DFT results

At the HSE06 level, wz-ZnO with a cation-site Mg concentration of 25% (zero external stress, random alloy modelled by one Zn36Mg12O48 SQS) (remark: the same calculation in r2SCAN+rVV10 missed its lab check) shows an ε∞ (E ⊥ c) of 3.42 and an ε_zz^∞ (z ∥ c) of 3.48.
According to HSE06, As-doped wurtzite Al0.75Sc0.25N (2.08% anion substitution) (zero external stress, random alloy modelled by one Al36Sc12N47As SQS) (remark: the same calculation in r2SCAN+rVV10 missed its lab check) has an ε∞ (E ⊥ c) of 4.71 and an ε_zz^∞ (z ∥ c) of 4.96.
According to r²SCAN+rVV10, Mg and Hf co-doped wurtzite Al0.67Sc0.33N (4.17% and 4.17% of cation sites, respectively) (zero external stress, random alloy modelled by one Al28Sc16Hf2Mg2N48 SQS) (remark: this method missed its lab check) has an ε∞ (E ⊥ c) of 5.08 and an ε_zz^∞ (z ∥ c) of 5.36.
At the PBEsol level, wz-GaN with a cation-site Dy concentration of 4.17% (zero external stress, random alloy modelled by one Ga46Dy2N48 SQS) (remark: the same calculation in r2SCAN+rVV10 missed its lab check) shows an ε∞ (E ⊥ c) of 5.98 and an ε_zz^∞ (z ∥ c) of 6.15.
According to LDA, wurtzite GaN with La on 8.33% of the cation sites ((0001) film at +1% biaxial strain, one quasi-random Ga44La4N48 cell) (remark: the same calculation in r2SCAN+rVV10 missed its lab check) has an ε∞ (E ⊥ c) of 6.26 and an ε_zz^∞ (z ∥ c) of 6.32.
According to PBEsol, wz-ZnO with a cation-site Be concentration of 25% ((0001) layer biaxially strained by +3%, one Zn36Be12O48 quasirandom cell, no configurational averaging) (remark: the same calculation in r2SCAN+rVV10 missed its lab check) has an ε∞ (E ⊥ c) of 4.38 and an ε_zz^∞ (z ∥ c) of 4.43.
At the r²SCAN+rVV10 level, Ca and Sn co-doped wurtzite GaN (8.33% and 8.33% of cation sites, respectively) (zero external stress, random alloy modelled by one Ga40Ca4Sn4N48 SQS) (remark: this method missed its lab check) shows an ε∞ (E ⊥ c) of 5.71 and an ε_zz^∞ (z ∥ c) of 5.87.
At the PBEsol level, B and Lu co-doped wurtzite AlN (8.33% and 8.33% of cation sites, respectively) (zero external stress, random alloy modelled by one Al40B4Lu4N48 SQS) (remark: the same calculation in r2SCAN+rVV10 missed its lab check) shows an ε∞ (E ⊥ c) of 4.95 and an ε_zz^∞ (z ∥ c) of 5.11.
According to PBEsol, wurtzite AlN with Mg on 16.7% of the cation sites and Hf on 16.7% of the cation sites ((0001) film at -2% biaxial strain, one quasi-random Al32Mg8Hf8N48 cell) (remark: the same calculation in r2SCAN+rVV10 missed its lab check) has an ε∞ (E ⊥ c) of 5.20 and an ε_zz^∞ (z ∥ c) of 5.49.
At the LDA level, Li and Y co-doped wurtzite ZnO (4.17% and 4.17% of cation sites, respectively) (zero external stress, random alloy modelled by one Zn44Li2Y2O48 SQS) (remark: the same calculation in r2SCAN+rVV10 missed its lab check) shows an ε∞ (E ⊥ c) of 4.76 and an ε_zz^∞ (z ∥ c) of 4.82.
According to r²SCAN+rVV10, Ca and Sn co-doped wurtzite GaN (16.7% and 16.7% of cation sites, respectively) (zero external stress, random alloy modelled by one Ga32Ca8Sn8N48 SQS) (remark: this method missed its lab check) has an ε∞ (E ⊥ c) of 6.04 and an ε_zz^∞ (z ∥ c) of 6.19.
At the r²SCAN+rVV10 level, wz-AlN with a cation-site B concentration of 16.7% ((0001) layer biaxially strained by +3%, one Al40B8N48 quasirandom cell, no configurational averaging) (remark: this method missed its lab check) shows an ε∞ (E ⊥ c) of 4.46 and an ε_zz^∞ (z ∥ c) of 4.52.